MgSnSb2 (space group I-42d)
functional: a fit to the RPA's screening (on r2SCAN's bands)
reciprocal screening length: 1.08 Å⁻¹